Calculated properties

* Ti₂ZnN MAX phase, compare: structure: RPBE against the same structure energy in RPBE above the lower structure in its try's report 22 meV per atom
* Th₂N₂Te in #164, compare: structure: RPBE against the same structure energy in RPBE above the lower structure in its try's report 76 meV per atom
* Ba₂Pd₂Sn in #15, compare: structure: RPBE against the same structure energy in RPBE above the lower structure in its try's report 38 meV per atom
* PtCu in #221, compare: structure: RPBE against the same structure energy in RPBE above the lower structure in its try's report 72 meV per atom
* CoTaTe₂ in #14, compare: structure: RPBE against the same structure energy in RPBE above the lower structure in its try's report 66 meV per atom